Q: What does LAK on r2SCAN geometries give for an O atom (neighbours Ga at 1.81 Å (which has 4 O), In at 2.04 Å (4 O), Zn at 2.40 Å (5 O); 3.43 Å from the defect) at an O vacancy (charge 0; the missing O was bonded to 1 In and 2 Zn; nearest metals In at 2.0 Å, Zn at 2.2 Å, Zn at 2.6 Å, Ga at 3.1 Å and Ga at 3.3 Å) in amorphous InGaZnO4 of low density (4.75 g/cm³) (remark: such values missed their lab check; a learned potential made the glass; includes a lasting rearrangement of the glass)?
A: The ¹⁷O QCC (C_Q) is 4.28 MHz and the asymmetry parameter of the nuclear quadrupole interaction is 0.88.